DFT results

Task: estimate the r2SCAN, harmonic result for the Pd-Pt-Be compound PdPtBe₄ (F222) (element: Be).
Answer: r2SCAN rms vibrational amplitude of Be per Cartesian direction at 298 K 0.089 Å